DFT results

Within DFT (r2SCAN), AuGeAs2 (space group C2/m, no. 12) is found to have a min. Au–1NN distance of 2.552 angstrom and a first-shell Au bond distance (max.) of 2.766 angstrom.
Within r²SCAN+D3(BJ), Au4H4SeS3 (space group Cm, no. 8) is found to have a min. Au–1NN distance of 2.304 angstrom and a first-shell Au bond distance (max.) of 2.417 angstrom.